Calculated properties

* K2NiBr5 [I4mm]: HSE06 computed HOMO-LUMO energy gap ΔE_HL 0.857 eV, maximum atom-resolved spin moment 1.163 Bohr magnetons
* orthorhombic Sn₅Si₇ [Pmm2], point defect V_Si⁰ (site 4 of 7), 24-atom cell: rev-vdW-DF2 computed HOMO-LUMO energy gap ΔE_HL 0.000 eV
* Pb7HgTe8 [Pmmm], Sb substituting for Pb (site 2 of 4), 1 in 14: PBEsol computed HOMO-LUMO energy gap ΔE_HL 0.000 eV
* MgGeAs2 [I-42d], Mo substituting for Mg, 1 in 8: HSE06 computed HOMO-LUMO energy gap ΔE_HL 0.853 eV
* wurtzite-stannite MgCu₂SiS₄, point defect Ru_Si, 1 in 4: RS-DDH computed HOMO-LUMO energy gap ΔE_HL 1.784 eV
* rhombohedral InGa₆P₃As₄ [R3m], point defect P_Ga⁰ (site 4 of 6), 42-atom cell: SOGGA11 computed HOMO-LUMO energy gap ΔE_HL 0.000 eV
* NaLi2AcP2 [P-3m1], Sr substituting for Ac, 11.1% Sr: HSE06 computed HOMO-LUMO energy gap ΔE_HL 0.000 eV
* tetragonal SrTiO3 [I4/mcm], Ru substituting for Sr, 1 in 8: HSE06 computed HOMO-LUMO energy gap ΔE_HL 2.219 eV, net spin magnetic moment per cell 4 Bohr magnetons, maximum atom-resolved spin moment 3.113 Bohr magnetons
* natisite-type Na₂TiGeO₅, point defect V_Ge⁰, 36-atom cell: MGGAC computed HOMO-LUMO energy gap ΔE_HL 1.532 eV
* tetragonal YAuO [P4/nmm], point defect Ta_Y, 1 in 8: N12 computed HOMO-LUMO energy gap ΔE_HL 0.000 eV
* MgZnSi2P4 [I-4], Au substituting for Zn, 1 in 5: r2SCAN0 computed HOMO-LUMO energy gap ΔE_HL 1.179 eV, net spin magnetic moment per cell 1 Bohr magnetons, maximum atom-resolved spin moment 0.187 Bohr magnetons
* monoclinic Cd₃Hg₅Se₈ [Pm], point defect In_Cd (site 1 of 3), 1 in 6: PBEsol computed HOMO-LUMO energy gap ΔE_HL 0.000 eV
* rhombohedral Y₆IrO₁₂ [R3̄], point defect V_O⁰ (next to 4 Y), 38-atom cell: r2SCAN computed HOMO-LUMO energy gap ΔE_HL 0.428 eV
* monoclinic In₃Al₂P₄Sb [Cm], point defect V_In⁰ (site 3 of 3), 30-atom cell: RS-DDH computed HOMO-LUMO energy gap ΔE_HL 0.000 eV, maximum atom-resolved spin moment 0.465 Bohr magnetons
* SrCaSi [P31m]: PBEsol+D3(BJ) computed HOMO-LUMO energy gap ΔE_HL 0.018 eV
* rhombohedral Ti₃InN [R3̄m], point defect W_Ti, 1 in 21: SOGGA computed HOMO-LUMO energy gap ΔE_HL 0.000 eV
* triclinic Mg₂Zn₂SeTe₃ [P1], point defect Cu_Mg (next to 1 Se and 3 Te), 1 in 12: HSE06 computed HOMO-LUMO energy gap ΔE_HL 0.000 eV
* monoclinic Hf₃PtS₈ [C2/m], point defect As_S (site 3 of 4), 1 in 24: B3LYP computed HOMO-LUMO energy gap ΔE_HL 1.133 eV, net spin magnetic moment per cell 1 Bohr magnetons, maximum atom-resolved spin moment 0.399 Bohr magnetons
* tetragonal cadmium ferrite (CdFe₂O₄) [I4₁/amd]: WC computed HOMO-LUMO energy gap ΔE_HL 0.015 eV
* monoclinic PZT 50/50 (Pb₂ZrTiO₆) [Cm], point defect V_Zr⁰, 40-atom cell: r2SCAN computed HOMO-LUMO energy gap ΔE_HL 0.961 eV
* orthorhombic AgAlSnSe₄ [Imma]: PBEsol computed HOMO-LUMO energy gap ΔE_HL 0.066 eV
* Sr5Ca [Pmmn]: r2SCAN computed HOMO-LUMO energy gap ΔE_HL 0.000 eV
* monoclinic TaNbP₂ [Pc], point defect Si_P (next to 1 Nb and 5 Ta), 1 in 16: r2SCAN+D3(BJ)-ATM computed HOMO-LUMO energy gap ΔE_HL 0.000 eV
* monoclinic In₆GaAs₇ [Cm], point defect Te_As (site 3 of 7), 1 in 21: PBEsol computed HOMO-LUMO energy gap ΔE_HL 0.000 eV